Simulation summary

Calculations on Ga<sub>2</sub>CS (P3m1) with GGA-PBE yield a computed E<sub>gap</sub> of 1.05 eV.

Calculations on RuCuAl (Fmmm) (+1.6% uniaxial strain along [001]) with GGA-PBEsol yield a computed E<sub>gap</sub> of 0.00 eV.